Calculated properties

compound	symmetry	system	functional	remark	result
CoAuO2	P63/mmc	-	r2SCAN+U	without LO-TO splitting	highest Γ-point phonon frequency 686 cm⁻¹
CsMgH3	R-3m	absolute temperature 300 K	r2SCAN	-	a-axis lattice thermal conductivity 4.8 W m⁻¹ K⁻¹; b-axis lattice thermal conductivity 4.8 W m⁻¹ K⁻¹; lattice part of the thermal conductivity along c 4.4 W m⁻¹ K⁻¹
Zr6Bi2P	P-62m	-	PBEsol + spin-orbit coupling	-	intrinsic resistivity at 300 K 150.0 μΩ-cm
Al3AsTe3	Cm	-	r2SCAN and r2SCAN+rVV10	-	largest ωLO among the polar modes 392 cm⁻¹
Li3VO4·8H2O	P1	-	r2SCAN+rVV10 and r2SCAN	signs depend on the cell's orientation	piezo coefficient d21 -0.8 pC/N; piezo coefficient d22 -0.6 pC/N; piezo coefficient d23 -0.5 pC/N; piezo coefficient d24 1.0 pC/N; piezo coefficient d25 -2.1 pC/N; piezo coefficient d26 4.2 pC/N
SrLaCrO4	I4mm	absolute temperature 600 K	r2SCAN+U	-	phonon frequency at which cumulative κ_lat reaches 50% of the total 68 cm⁻¹; phonon frequency at which cumulative κ_lat reaches 90% of the total 377 cm⁻¹
GaSiTe3	P-31m	valence-band holes	HSE06 + spin-orbit coupling	-	thermoelectric power (TEP) at 300 K with doping of 1e+18 per cubic centimetre 372 μV K⁻¹; thermoelectric power (TEP) at 300 K with doping of 1e+19 per cubic centimetre 188 μV K⁻¹; thermoelectric power (TEP) at 300 K with doping of 1e+20 per cubic centimetre 82 μV K⁻¹; thermoelectric power (TEP) at 300 K with doping of 1e+21 per cubic centimetre 65 μV K⁻¹
Ba8As5F	I-4	holes	HSE06 + spin-orbit coupling	-	thermoelectric power (TEP) at 600 K with doping of 1e+18 per cubic centimetre 607 μV K⁻¹; thermoelectric power (TEP) at 600 K with doping of 1e+19 per cubic centimetre 410 μV K⁻¹; thermoelectric power (TEP) at 600 K with doping of 1e+20 per cubic centimetre 222 μV K⁻¹; thermoelectric power (TEP) at 600 K with doping of 1e+21 per cubic centimetre 77 μV K⁻¹
BaCuSi2P3	P21/m	-	r2SCAN	-	one-dimensional r.m.s. amplitude of vibration of barium atoms at 298 K 0.120 Å; one-dimensional r.m.s. amplitude of vibration of copper atoms at 298 K 0.134 Å; one-dimensional r.m.s. amplitude of vibration of silicon atoms at 298 K 0.092 Å; one-dimensional r.m.s. amplitude of vibration of phosphorus atoms at 298 K 0.098 Å
MnP-type NiSi	Pnma	Si 2p core level, reference: silicon, in space group 227	r2SCAN	-	binding energy EB (EF = 0) 99.33 eV; chemical shift of the core level 0.54 eV; initial-state contribution to the core-level shift 0.90 eV; screening contribution to the core-level shift -0.36 eV
CdCN2	R-3m	-	r2SCAN	-	thermal expansion contribution to the band gap temperature coefficient at 300 K -0.12 meV/K; ΔEg from zero-point lattice expansion -24 meV; thermal expansion (TE) correction to the static-lattice bandgap at 300 K -45 meV
ZnSc2O4	Fd-3m	-	r2SCAN	-	one-dimensional r.m.s. amplitude of vibration of zinc atoms at 298 K 0.075 Å; one-dimensional r.m.s. amplitude of vibration of scandium atoms at 298 K 0.067 Å; one-dimensional r.m.s. amplitude of vibration of oxygen atoms at 298 K 0.070 Å